Calculated properties

crystal  symmetry  system  method  mean lateral strain ε_lat [%]
beta-Cu2HgI4  I-42m  +1.2% uniaxial strain along [110]  DFT-PBE  -0.290
Co2Au3In3  P3m1, no. 156  under uniaxial strain of -3% in the [0001] direction  rVV10  1.471